Computed values

| compound | symmetry | system | theory | remark | formation energy [eV] |
|---|---|---|---|---|---|
| wurtzite CdTe | P63mc | neutral Te vacancy, 36-atom cell, Te-rich | DFT-PBEsol | doubtful | 2.6 |
| orthorhombic LaAgHf2O6 | Pmn21 | neutral interstitial O, relative to the pure elements, supercell of 40 atoms | DFT-PBE | - | 1.0 |